Calculated properties

At the an optimally tuned hybrid (PBE-based) level, pyrite-type PtP2 (Pa-3) shows a short-range HFX fraction αSR (tuned) of 15.3 % and a spread Ω of the Wannier function used in the optimal tuning of 2.96 Å².

According to an optimally tuned hybrid (PBE-based), LiMgAs (F-43m) has a short-range HFX fraction αSR (tuned) of 31.6 % and a spread Ω of the Wannier function used in the optimal tuning of 3.05 Å².